r2SCAN predicts that an O atom (bonded to 2 In and 1 Ga; 3.83 Å from the defect) at an O vacancy holding one H (charge -1; as H on metal; the missing O was bonded to 3 In; nearest metals In at 1.9 Å, In at 2.0 Å, In at 2.2 Å, Zn at 3.0 Å and In at 3.1 Å) in amorphous form of InGaZnO4 (remark: not checked against measurements; a learned potential made the glass; it may ionize in a larger cell; metals trap two of the electrons, and in HSE06 such forms are almost never as stable as charge +1; without the cell's charged background, about 0.2 eV higher per unit of positive charge; with the core hole its sign may differ) has an initial-state O 1s core-level binding energy shift relative to the O average in the defect-free film of 0.28 eV and a change in the atom's initial-state O 1s binding energy on introducing the defect of 0.09 eV.